IrPSr [P2₁3, cubic] by r²SCAN => real permittivity ε′ at 633 nm 8.4, imaginary part of the dielectric constant at a wavelength of 633 nm 12